{"formula": "2H-TaS2", "measured": "density = 6.86 g/cm³ (hexagonal); TaS2 (phase not stated): cohesive energy = 5.87 eV per atom", "xc": "r2SCAN+rVV10", "D_calc [g/cm^3]": 6.96, "ΔE vs. competing phases [meV/atom]": -18, "atomisation energy per atom [eV/atom]": 6.05}
{"formula": "Ge4Te3I2", "sg": "Cm", "xc": "r2SCAN+D4", "atomic volume [Å³/atom]": 31.2}